| Crystal | Space group | System | Functional | Remark | Result | observed |
|---|---|---|---|---|---|---|
| ordered Sn0.5Ge0.5Se | - | 2D slab | LAK | doubtful | electron affinity 3.40 eV | - |
| Hf3Ta2Si | No. 194 | - | GGA-PBEsol | - | volume 19.5 Å³ per atom | - |
| ordered Cd0.75Mg0.25Se | No. 65 | - | GGA-PBEsol | - | energy of formation -0.65 eV per atom | - |
| AlPtMo6 | No. 200 | - | RPBE | doubtful: it includes the strain energy of another functional's geometry | energy of formation -0.18 eV per atom | - |
| WMoS4 | R3m | +2.4% biaxial strain in the (0001) plane | GFN1-xTB (tight binding) | - | calculated smallest direct gap 0.947 eV | unstrained Mo0.5W0.5S2 (alloy, P63/mmc): smallest direct gap 1.86 eV (300 K, A exciton transition energy, exciton binding not added) |
| rock-salt AlSb | Fm-3m | - | GGA-PBE | doubtful: it includes the strain energy of another functional's geometry | energy relative to the I-4m2 structure -37.72 meV/atom | - |
| Cd2Li | No. 191 | - | PET-OMat-S (machine-learned potential) | - | energy of formation -0.19 eV per atom | - |
| CoIrMn2Ge2 | No. 187 | - | optB88-vdW | - | density of states within about 0.2 eV of the Fermi level 0.706 states/eV per atom; spin polarisation near the Fermi level -4.58 %; largest spin moment on one atom 2.693 μB | - |
| AlYSc2O6 | No. 146 | - | DFT-LDA | - | energy of formation -3.79 eV per atom | - |
| Cd2AsCl | No. 156 | +2% biaxial strain in the (0001) plane, other dimensions held | GGA-PBE | doubtful | longest distance from Cd to its first shell of neighbours 2.868 Å | - |
| β-MnO2 | P42/mnm | +0.75% uniaxial strain along [110] | GGA-PBEsol | - | calculated band gap 0.00 eV | unstrained MnO2 (β, P42/mnm): band gap 0.26 eV |
| BSnN2Cl | No. 119 | - | GW (G0W0@PBE) | - | calculated smallest direct gap 2.506 eV | - |
| WP2 | C2/m | +0.8% uniaxial strain along [010] | GGA-PBE | - | density of states within about 0.2 eV of the Fermi level 0.281 states/eV per atom | - |
| Ga2Cd2O5 | No. 164 | at 2 GPa | rev-vdW-DF2 | without LO-TO splitting | top optical phonon 514 cm⁻¹ | - |
| Mn2TeO6 | P42/mnm | -3% uniaxial strain along [110], other dimensions held | GGA-PBEsol | - | largest spin moment on one atom 2.896 μB; energy relative to the unstrained cell 12.61 meV/atom; uniaxial stress, positive in tension -12.68 GPa | - |
| Al3PAsSb | No. 44 | - | PBEsol0 | - | calculated smallest direct gap 2.535 eV | - |
| ordered WS1.5Se0.5 | - | 2D slab | GGA-PBEsol | - | calculated smallest direct gap 1.837 eV | - |
| SrMg | Pm-3m | on the lattice of SrHg | GGA-PBE | - | mean distance to the nearest neighbour 3.481 Å; mean distance from the Mg site to its 8 nearest neighbours 3.481 Å | - |
| Mo2W2S7Se | - | 2D slab, +0.5% biaxial strain in its plane | GGA-PBE | - | mean distance to the nearest neighbour 2.427 Å; height between the outermost atoms 3.330 Å; shortest distance from Mo to its first shell of neighbours 2.415 Å; longest distance from Mo to its first shell of neighbours 2.539 Å | - |
| CrS2 | Pa-3 | - | GGA-PBEsol | - | volume 14.8 Å³ per atom | - |
| Tl2Cs2Br3F3 | No. 160 | - | PET-MAD-S 1.6 (machine-learned potential) | - | volume 29.9 Å³ per atom | - |
| InGa3Te2Se2 | P3m1 | -2% uniaxial strain along [0001] | PBE+D3(BJ) | without LO-TO splitting | top optical phonon 283 cm⁻¹ | - |
| Pt3CoGe2Si2 | No. 99 | - | PET-OMat-S (machine-learned potential) | - | volume 14.8 Å³ per atom | - |
| GeSi5 | I-4m2 | -1% biaxial strain in the (110) plane | GFN1-xTB (tight binding) | - | volume 22.1 Å³ per atom | - |
| PbGeSSe | No. 26 | - | GGA-PBEsol | doubtful | mean electron mass 0.24 electron masses | - |
| AlPtTa6 | No. 200 | - | PET-OMAD-S (machine-learned potential) | - | volume 16.9 Å³ per atom | - |
| MnFe3 | P-6m2 | - | r2SCAN meta-GGA | - | calculated band gap 0.00 eV | - |
| nickeline (NiAs) | No. 194 | -1.6% biaxial strain in the (0001) plane | GGA-PBE | - | lowest optical phonon at the zone centre (negative if imaginary) 125.4 cm⁻¹ | - |
| ordered InSb0.25As0.75 | No. 215 | +1.12% shear strain between [110] and [001] | GGA-PBEsol | - | energy relative to the unstrained cell 0.263 meV/atom; shear stress 0.298 GPa | - |
| InLi3 | No. 225 | - | DFT-LDA | - | elastic constant C44 34.85 GPa; Poisson's ratio (Hill average) 0.238; longitudinal speed of sound in a polycrystal 4.211 km/s; transverse speed of sound in a polycrystal 2.470 km/s; elastic Debye temperature 318.1 K | - |
| ordered AlAs0.5Sb0.5 | No. 160 | -0.75% biaxial strain in the (0001) plane | PET-OMat-S (machine-learned potential) | - | energy relative to the unstrained cell 1.235 meV/atom; mean in-plane stress, positive in tension -0.967 GPa | - |
| Al4Ti8CN3 | No. 10 | +1% biaxial strain in the (001) plane | PET-OMAD-S (machine-learned potential) | - | energy relative to the unstrained cell 2.390 meV/atom; mean in-plane stress, positive in tension 2.897 GPa | - |